Simulation summary

1. Ga2In2TeS3Se2 [#1]: DFT-HSE06 min. optical phonon freq. at Γ (imag. as negative) 45.54 cm⁻¹
2. BaBeSbH [#156]: TASK average electron effective mass 0.56 m_e
3. Mo4CuPt3 [#38]: DFT-PBEsol (remark: without LO-TO splitting) highest-frequency Γ mode without LO–TO splitting 256 cm⁻¹
4. AlTe [Fm-3m], +1.5% uniaxial strain along [001]: DFT-r2SCAN density of states N(E) averaged over approximately E_F ± 0.2 eV 0.432 states/eV per atom, average Fermi velocity 9.815 10⁵ m/s, E_strain 1.527 meV per atom, uniaxial tensile stress (negative in compression) 1.293 GPa
5. Cu2CaGeS4 [I-42m]: DFT-PBEsol average electron effective mass 0.22 m_e
6. ordered Sc0.5Al0.5N [#160]: DFT-PBEsol (remark: without LO-TO splitting) highest-frequency Γ mode without LO–TO splitting 687 cm⁻¹
7. Na2AcLuSe4 [#10]: DFT-HSE06 calculated band gap 2.92 eV
8. AlPS4 [#23]: MS-PBEl (remark: doubtful: it includes the strain energy of another functional's geometry) energy relative to the I-4 phase -34.55 meV per atom